Simulation summary

Crystal & Case & Theory & Remark & Result \\
\hline
bare α-Al2O3(0001) & C atom (in CH3Al; bonded to 3 H and Al) of reacted AlMe3 (split into CH3Al (on O) and 2 × CH3 (on Al)), coverage 0.73 per nm² & r2SCAN ΔSCF on r2SCAN+rVV10 geometries & not checked against measurements; other products may be lower & C 1s photoelectron binding-energy shift ΔE_b, taking C bonded to 3 H and Al in gaseous (CH3)3Al as zero -1.31 eV; C 1s core-level shift in the initial-state approximation, referenced to C bonded to 3 H and Al in gaseous Al(CH3)3 -0.40 eV; final-state (screening) part of the C 1s shift (relative to C bonded to 3 H and Al in gaseous AlMe3) -0.91 eV \\
α-cristobalite SiO2 (101) with a trimethylsiloxy grafting density of 2.4 nm⁻² and a surface OH density of 2.4 nm⁻² & C atom (in a molecule with no bond to the surface; bonded to H and 2 O) of intact adsorbed HCOOH, surface concentration Γ = 0.61 nm⁻² & PBEsol ΔSCF on r2SCAN+rVV10 geometries & not checked against measurements; one of several forms of this termination; at best metastable, as a reacted form is lower; less sure, as electrons probably drifted into a level that the hole pulls down & ΔE_b(C 1s) relative to the C site with bonds to H and 2 O in an isolated HCOOH molecule -1.42 eV \\
bare Pt(111) & C atom (in CO; bonded to O, and to 3 Pt of the surface) of the adsorbed product of the step Ru(dmbd)(CO)3 → Ru(dmbd)(CO)2* + CO* (dmbd = 2,3-dimethylbutadiene), coverage 0.94 per nm² & RPBE ΔSCF on r2SCAN+rVV10 geometries & not checked against measurements; the program warned about the relaxation's electronic state; the product may have lower forms & C 1s core-level shift (work function of the adsorbate-free surface added) with respect to C bound to O and Ru in gaseous Ru(dmbd)(CO)3 -1.44 eV \\
bare RuAl(110) & C atom (bonded to O and Mo; one of 3 alike) of intact adsorbed Mo(CO)6, coverage 1.00 per nm² & RPBE ΔSCF on r2SCAN+rVV10 geometries & not checked against measurements; at best metastable, as a reacted form is lower & C 1s core-level shift (work function of the adsorbate-free surface added) with respect to C bound to O and Mo in gaseous molybdenum hexacarbonyl -2.74 eV \\